DFT results

According to DFT (LDA), the (100) surface of La3Pb7 (Cmmm) (9.5 Å film) has an E_vac − EF of 3.77 eV. At the PBE+D3(BJ) level, a sheet of GaScO3 (P3m1) (2 layers) (remark: doubtful) shows an E_vac − EF of 4.30 eV. According to DFT (LDA), the tetragonal WGeSi(110) surface (No. 107) (11.5-Å-thick slab) has an E_vac − EF of 4.48 eV. According to DFT (r2SCAN), the (101) surface of BaCo2As2 (I4/mmm) (7.4 Å film) (remark: doubtful) has an E_vac − EF of 3.61 eV. In experiments on InP (zincblende, F-43m), the work function is 4.65 eV. According to DFT-PBEsol, the rock-salt indium phosphide(001) surface (No. 225) (8.2-Å-thick slab) has an E_vac − EF of 4.85 eV. According to DFT (LDA), a sheet of beta-triniobium octabromide (layer count 3) has an E_vac − EF of 4.65 eV. According to RPBE, the marcasite iron ditelluride(010) surface (No. 58) (15.6-Å-thick slab) (remark: doubtful) has an E_vac − EF of 4.62 eV. According to DFT-PBEsol, the (11-20) surface of TiTaC2 (R-3m) (7.7 Å film) has an E_vac − EF of 4.00 eV. At the DFT-PBEsol level, the (11-20) surface of HfMoN2 (P-6m2) (3.6 Å film) shows an E_vac − EF of 3.24 eV. According to DFT (LDA), the monoclinic TiMoAl6(010) surface (No. 12) (3.8-Å-thick slab) has an E_vac − EF of 4.33 eV. At the DFT-PBEsol level, the monoclinic PdNi(001) surface (No. 12) (13.0-Å-thick slab) shows an E_vac − EF of 5.05 eV. According to DFT (LDA), the tetragonal Zr2CN(110) surface (No. 123) (6.9-Å-thick slab) has an E_vac − EF of 3.38 eV. According to DFT (r2SCAN), the monoclinic MnRhP4(110) surface (No. 10) (7.3-Å-thick slab) (remark: doubtful) has an E_vac − EF of 5.04 eV. According to hybrid DFT (HSE06), a (100) film of HfTiSi2 (about 7 Å thick (on the ordered crystal's own axes), with Nb for the outermost Ti) (remark: doubtful: this k-mesh is coarse for a metal) has an E_vac − EF of 3.85 eV. At the vdW-DF-cx level, a sheet of HfSeTe (P3m1) (1 layer) shows an E_vac − EF of 4.90 eV. According to rev-vdW-DF2, the (100) surface of CaYAgGe (C2/m) (16.6 Å film) has an E_vac − EF of 3.04 eV. At the rev-vdW-DF2 level, a sheet of tetragonal CuSnO2 (No. 99) (layer count 3) (remark: doubtful) shows an E_vac − EF of 5.29 eV. According to DFT-PBE, a sheet of monoclinic HfNbSe4 (No. 10) (1L) has an E_vac − EF of 5.00 eV. At the DFT (LDA) level, a neutral hafnium monovacancy (VHf) in a sheet of HfSe2 (hafnium diselenide) (cell size N_atoms = 36) shows an E_vac − EF of 6.31 eV. At the rev-vdW-DF2 level, the (110) surface of CoRuGeSi (P4mm) (8.8 Å film) shows an E_vac − EF of 4.94 eV. According to RPBE, the orthorhombic CdAl2(100) surface (No. 71) (7.2-Å-thick slab) has an E_vac − EF of 3.75 eV. At the DFT-PBE level, the rhombohedral TaNbCN(11-20) surface (No. 160) (6.3-Å-thick slab) shows an E_vac − EF of 3.96 eV. At the MS2 level, a (001) film of HfVGe (film thickness ~7 Å, plane indexed on the ordered lattice, As replacing the outermost Ge atoms) shows an E_vac − EF of 2.86 eV. At the DFT-PBEsol level, a (10-10) film of AuCuSn2 (about 7 Å thick, with Ga for the outermost Sn) shows an E_vac − EF of 4.30 eV.